How well do first-principles methods describe PuCoGa5 (P4/mmm)?

Band gap
- calculated, r²SCAN: 0.00 eV
- measured: 0 eV (HoCoGa5 type, a metal, no gap)